Q: What does MACE-MPA-0+D3(BJ) (machine-learned potential) give for Hf2TiSiO8 (space group I-4m2)?
A: The volume is 11.6 Å^3/atom.

Q: What does RPBE give for the (11-20) surface of Ga3As2Sb (space group P3m1) (6.2 Å film)?
A: The conduction band minimum below the vacuum level is 4.21 eV.

Task: estimate the HSE06@PBE result for a (11-20) slab of AlB2P2As (space group P3m1) (8.7 Å film).
Answer: calculated minimum direct band gap 1.554 eV

Task: estimate the DFT-LDA result for Bi substituting for Sn in SnPtTe4 (space group P2/m) (1 in 4).
Answer: electronic DOS in a window of about ±0.4 eV centered on the Fermi energy 0.423 states/eV per atom

Task: estimate the DFT (PBE) result for InGaAlAs3 (space group P1).
Answer: a-axis lattice constant 4.164 angstrom, lattice parameter b 7.217 angstrom and unit-cell edge length c 11.02 angstrom

Q: What does WC give for SnSi2O6 (space group C2/c) (remark: doubtful: it includes the strain energy of another functional's geometry)?
A: The enthalpy of formation is -2.38 eV/atom.

Task: estimate the DFT (PBEsol) result for a neutral C interstitial in HfZn2Ge (space group P4/mmm) (32-atom cell).
Answer: electronic DOS in a window of about ±0.4 eV centered on the Fermi energy 0.324 states/eV per atom

Q: What does DFT (PBEsol) give for the (110) surface of NbZrCN (space group P4/mmm) (6.7 Å film)?
A: The electronic DOS in a window of about ±0.2 eV centered on the Fermi energy is 0.423 states/eV per atom.